compound & symmetry & system & measured & theory & ΔEf [eV atom⁻¹] \\
\hline
V2Mn4BeAl & P4/nmm & - & - & DFT-r2SCAN & -0.24 \\
Ge3Te2S & P3m1 & - & - & DFT-PBE & -0.11 \\
Ta3Co8Be3 & Fm-3m & NM calculation & - & DFT-r2SCAN & -0.11 \\
Fe2ClF5 & Imm2 & - & - & r2SCAN+U & -2.32 \\
CsHSO4 & P1 & - & CsHSO4 (orthorhombic): formation enthalpy -274 kcal/mol & DFT-r2SCAN & -1.67 \\
BiCmBr6 & P-31c & - & - & r2SCAN+rVV10 & -1.41 \\
CsCdAlSe3 & P222_1 & - & - & DFT-r2SCAN & -1.10 \\
KNaLiP & F-43m & - & - & DFT-r2SCAN & -0.45 \\